Computed values

Within TASK on r2SCAN geometries, 1.4×10²¹ cm⁻³ Mg-doped GaAlAs2 (P-4m2 host, Al-site dopant fraction 12.5%) (long-range-ordered alloy, regularly spaced neutral dopants, constrained to the pristine r2SCAN cell, no SO coupling) (remark: not checked against measurements) is found to have a dopant scattering potential for holes (rms matrix element times cell volume, between states 0.78 Å⁻¹ apart and 0.23 eV from the band edge) of 68 eV Å³. Within TASK on r2SCAN geometries, BP:Be (F-43m, [Be] = 1.3×10²¹ cm⁻³, 3.12% of the B sublattice) (periodic neutral impurities, r2SCAN lattice of the undoped host, spin-orbit coupling neglected) (remark: not checked against measurements) is found to have a dopant scattering potential for holes (rms matrix element times cell volume, between states 0.69 Å⁻¹ apart and 0.43 eV from the band edge) of 62 eV Å³. Within r2SCAN, GaAlAs2 (space group P-4m2) in which Be replaces 3.12% of the Ga atoms (3.4×10²⁰ cm⁻³) (long-range-ordered alloy, regularly spaced neutral dopants, constrained to the pristine r2SCAN cell, no SO coupling) (remark: not checked against measurements) is found to have a dopant scattering potential for holes (rms matrix element times cell volume, between states 0.48 Å⁻¹ apart and 0.17 eV from the band edge) of 23 eV Å³. heavily doped GaP (F-43m) with 3.12% substitution of Ga by Be ([Be] = 7.7×10²⁰ cm⁻³) (periodic neutral impurities, r2SCAN lattice of the undoped host, spin-orbit coupling neglected) was studied in TASK on r2SCAN geometries (remark: not checked against measurements), where its dopant scattering potential for holes (rms matrix element times cell volume, between states 0.58 Å⁻¹ apart and 0.27 eV from the band edge) equals 23 eV Å³. 4H-SiC (P63mc) with Cd on 1.56% of the C sites (7.6×10²⁰ cm⁻³) (periodic array of neutral dopants, site beside 4 Si (hexagonal), at the undoped r2SCAN lattice, site symmetry 3m, no spin-orbit coupling) was studied in HSE06 on r2SCAN geometries (remark: not checked against measurements), where its dopant scattering potential for holes (rms matrix element times cell volume, between states 0.59 Å⁻¹ apart and 0.14 eV from the band edge) equals 97 eV Å³.